Calculated properties

1. α-cristobalite SiO2(101) with 4.9 single silanols per nm², band of the Mo-C stretch of CH2 bonded to C and Mo (one mode per cell) at the reacting site after the step O-MoCl4* + BEt3 → O-MoEtCl3* + BEt2Cl (earlier: MoCl5 binds at O-H and loses Cl as HCl), 1.6 nm² cell: r²SCAN+rVV10 (remark: such values missed their lab check in r2SCAN+rVV10; the product may have lower forms) wave number (harmonic) 521 cm^-1, harmonic wavenumber after deuteration (H → D) 473 cm^-1
2. β-Si3N4(0001) (NH2: 6.0 nm⁻², NH: 6.0 nm⁻²), loss peak (mostly the N-H stretch of hydrogen-bonded NH2 bonded to Hf and Si) in the infrared difference spectrum (after less before, reacting groups only, field normal to the surface, 20 cm-1 line width) of the step N-HfCl3* + N2H4 → N-HfCl2(NHNH2)* + HCl (earlier: HfCl4 binds at N-H and loses Cl as HCl), lateral cell size 1.5 nm²: r²SCAN+rVV10 (remark: such values missed their lab check in r2SCAN+rVV10; the product may have lower forms) wave number (harmonic) 3320 cm^-1
3. amorphous InGaZnO4 with 6.9 OH per nm², gain peak (mostly the O-H stretch of hydrogen-bonded OH bonded to Ga and In) in the infrared difference spectrum (after less before, reacting groups only, field normal to the surface, 20 cm-1 line width) of the step O-ZrCl3* + H2O → O-ZrCl2(OH)* + HCl (earlier: ZrCl4 binds at O-H and loses Cl as HCl), 1.2 nm² cell: r²SCAN+rVV10 (remark: such values missed their lab check in r2SCAN+rVV10; one small patch, and a learned potential made the glass; other bonds also changed, which the equation doesn't show; the product may have lower forms) wave number (harmonic) 3302 cm^-1
4. Ru(0001) surface with a (2×2) overlayer of O in hcp hollows at 0.25 ML coverage, band of the umbrella of CH3 bonded to O (one mode per cell) at the reacting site after the step MeOH → OMe* + H* (MeOH dissociates at a bond to H), lateral cell size 1.0 nm²: PBEsol (remark: such values missed their lab check in r2SCAN+rVV10; the product may have lower forms) wave number (harmonic) 1371 cm^-1